Computed values

Task: estimate the rev-vdW-DF2 result for the reaction TiCpCl3* + H* → TiCl3* + CpH* on Al-terminated γ-TiAl(110) (remark: this method missed its lab check; the path may rise further; only an estimate, as no saddle converged).
Answer: activation barrier from the separately adsorbed reactants 0.86 eV

Q: What does r²SCAN+rVV10 give for the removal of one surface atom as SiF(g) on Si0.5Ge0.5(100)-(2×1), with one H on each dimer atom, after replacing 3.3 H per nm² by F (cell area 1.23 nm²) (remark: not checked against measurements; an upper bound; one random arrangement of the alloy)?
A: The removal energy (at the easiest site found, with any ligands taken from the surface) is 5.71 eV.

Q: What does DD-r²SCAN give for the Va_{Ga} defect in GaN (gallium nitride) (total magnetic moment 0 μB for q = +1 and 1 μB for q = 0, metastable configuration at q = 0) (remark: the spin is unsure; may be a broken-symmetry spin state; such values missed their lab check)?
A: The vertical emission energy if radiative (electron capture at charge +1) is 2.04 eV, the vertical photoionization energy (electron release from charge 0) is 3.25 eV, the vertical emission energy if radiative (hole capture at charge 0) is 0.44 eV and the vertical photoionization energy (hole release from charge +1) is 1.65 eV.

Task: estimate the PBEsol ΔSCF on r²SCAN+rVV10 geometries result for a B atom (in BCl2; bonded to 2 Cl, and to O of the surface) of the adsorbed product of the step O-H* + BCl3 → O-BCl2* + HCl on α-cristobalite SiO2(101) with 4.9 Q³ silanols/nm² (at a coverage of 0.61/nm²) (remark: not checked against measurements; the product may have lower forms).
Answer: core-level B 1s binding-energy shift (relative to B bonded to 3 Cl in gaseous BCl3) -0.80 eV

Task: estimate the r2SCAN result for the V_Al–N complex in RuAl (ruthenium aluminide) [Pm-3m] (N with 1 Al and 4 Ru neighbors, one Ru leaving its site to form the antisite Ru_Al, incl. vacancy formation, μ_N from N2(g), μ_Al from pure Al) (remark: not checked against measurements).
Answer: solution energy (without zero-point energy) 3.79 eV and solution energy (with zero-point energy) 3.83 eV

Task: estimate the HSE06 on r²SCAN geometries result for a Ga atom (bonded to 4 O; 3.81 Å from the defect) at interstitial H (charge -1; as H on metal; nearest metals Zn at 1.7 Å, In at 1.9 Å, Ga at 2.9 Å, In at 3.1 Å and Ga at 3.5 Å) in InGaZnO4 quenched into the amorphous state at 270 K ps⁻¹ (remark: such values missed their lab check; a learned potential made the glass; usually not the lowest form at this charge; includes a lasting rearrangement of the glass).
Answer: quadrupole coupling C_Q of ⁷¹Ga -18.5 MHz

Task: estimate the B2GP-PLYP-D3(BJ)//ωB97X-D3(BJ) result for the I-loss channel forming TiCl3⁻ in DEA to gaseous TiCl3I (remark: not checked against measurements).
Answer: thermochemical threshold energy at 0 K 0.72 eV

Task: estimate the r²SCAN+rVV10 result for an inhibitor layer of imidazole (bound by imidazole + OH* → C3H3N2* + H2O) on amorphous HfO2 surface bearing 6.7 OH groups per nm² (supercell area of 1.19 nm²) (remark: this method missed its lab check on layers' densities and losses; one patch of a glass that a learned potential made; the full layer is unfavourable at 200 °C and 100 Pa).
Answer: saturation coverage (until sites run out or further molecules gain over 0.5 eV less than the first) 3.3 molecules per nm²

Task: estimate the r²SCAN+rVV10 result for SH adsorbate on a hydroxylated α-Al2O3(0001) surface with a bridging OH coverage of 15.3 per nm² (intact molecule, surface coverage 0.73 nm^-2) (remark: not checked against measurements).
Answer: adsorption energy (negative if bound) -0.60 eV

Q: What does DD-PBE0 on HSE06 geometries give for the Fe_{Ti} defect in anatase titanium dioxide [I41/amd] (charge -1, spin 5/2, about D2d symmetry, nucleus: Fe with 6 O at 1.98 to 2.04 Å, part of the defect and with the most spin)?
A: The net spin on the atom (in its Voronoi cell) is 4.202 electrons.

Task: estimate the PBEsol result for Ni at the Σ3 (112)[1-10] symmetric tilt grain boundary (coherent twin) in bcc Mo (1.37 solute atoms/nm²) (remark: the same calculation in r2SCAN missed its lab check).
Answer: segregation energy from its most stable site in bulk Mo (negative if bound) (most stable site) -0.41 eV

Q: What does HSE06 give for Os2B3 [P63/mmc] (at the r2SCAN equilibrium geometry)?
A: The ballistic conductance per area (across the (0001) plane) is 0.287 ×10¹⁵ S/m², the ballistic conductance per area (across the (10-10) plane) is 0.472 ×10¹⁵ S/m², the ballistic conductance per area (across the (11-20) plane) is 0.510 ×10¹⁵ S/m² and the ballistic conductance per area (across the (10-11) plane) is 0.476 ×10¹⁵ S/m².